At the OFR2 level, a neutral vacancy on the Mg sublattice in MgYAgCu (F$\bar{4}$3m, no. 216) (32-atom supercell, elemental reference states) (remark: doubtful: it includes the strain energy of another functional's geometry) shows a formation energy E$_{f}$ of 1.9 eV.
At the PBEsol level, a neutral O interstitial defect in HfMoAs (P31m, no. 157) (27-atom supercell) shows a N(E) within ~0.4 eV of E$_{F}$ of 0.405 states/eV per atom.